Calculated properties

[rev-vdW-DF2] WSeTe [P-3m1], P-3m1 order with 14% unlike pairs: energy relative to the P-6m2 order with 0% unlike pairs = -0.361 meV/atom